At the HSE12s level, a neutral O interstitial in Fe3Sr4LiO12 [Im-3m, No. 229] (supercell size: 40 atoms) (remark: doubtful) shows a net μ_spin per cell of 21.24 μ_B. According to DFT (r2SCAN), a neutral N interstitial defect in BiCu2Sc2 [P4/mbm, No. 127] (supercell size: 30 atoms) has a density of states N(E) averaged over approximately EF ± 0.4 eV of 0.466 states/eV per atom. According to MACE-MPA-0 (machine-learned potential), Ni3Co3Fe2B4 [Amm2, No. 38] has a Voigt–Reuss–Hill shear modulus of 115.2 GPa, an E_VRH of 298.1 GPa, a highest phonon frequency at q = 0 for the cell used in the calculation of 521.1 cm^-1, a Co5Ni3B4–Fe5Ni3B4 mixing energy (Amm2 endmembers as reference) of 1.128 meV per atom, a VRH Poisson's ratio of 0.293 and a longitudinal wave speed cL in a polycrystal of 7.029 km/s. At the WC level, the (110) surface of Pt [I4/mmm] (21.3 Å film) shows a density of states N(E) averaged over approximately EF ± 0.2 eV of 1.200 states/eV per atom. At the HSE12 level, BaI4 [P-1] shows a theoretical smallest direct gap of 2.594 eV. At the r²SCAN+SOC level, Cd incorporated on the Zn sublattice in ZnNi2V [P4/mmm, No. 123] (1 in every 8 substituted) shows a density of states N(E) averaged over approximately EF ± 0.4 eV of 0.694 states/eV per atom. According to hybrid DFT (HSE06), the (110) face of Zn4Pd5Ta [P4/mmm, No. 123] (4.0 Å slab) has an electron work function of 4.4 eV. According to DFT-PBEsol, MoNb3CN2 [Immm, No. 71] has a density of states N(E) averaged over approximately EF ± 0.2 eV of 0.394 states/eV per atom. At the hybrid DFT (HSE06) level, Rh incorporated on the Co sublattice in CuCo2Si2 [P4/mbm, No. 127] (1 in every 12 substituted) shows a substitutional energy of -1.1 eV. At the DFT (r2SCAN) level, a thin (100)-oriented layer of AuNiPdTi (roughly 8 Å in thickness, outermost Au sites occupied by Ag) (remark: doubtful: the cells may be in different spin or electronic states, so their differences needn't come from the stated change) shows an electron work function of 4.3 eV. According to GW (G0W0 from r²SCAN), Mo2ZrO8 [C2/m, No. 12] has a theoretical band gap Eg of 4.6 eV. According to DFT-PBEsol, Ru3CoNi2Si4 [P2/m, No. 10] has a density of states N(E) averaged over approximately EF ± 0.4 eV of 0.743 states/eV per atom.